r²SCAN+U run on Cu8MgMn7O16 (P-1, #2) finished: bulk modulus = 132 GPa
r2SCAN meta-GGA run on ZrVSi (I4/mmm) finished: mean surface energy of the equilibrium shape = 2.159 J/m², flatness of the equilibrium shape = 1.12, elongation of the equilibrium shape = 1, sphericity of the equilibrium shape = 0.93, formation energy of a 5 nm particle = -0.509 eV per atom